Simulation summary

HSEsol run on CaTlBr3 (Pnma) finished: net spin moment = 0.00 μB per atom
PBEsol run on Nb5K3O10 (Amm2) finished: net spin moment = 0.00 μB per atom
r2SCAN+rVV10 run on IrTe2Cl (P2_1/c) finished: net spin moment = 0.00 μB per atom
r2SCAN run on Fe3BN3 (P4mm) (remark: the magnetic order is undecided) finished: net spin moment = 0.48 μB per atom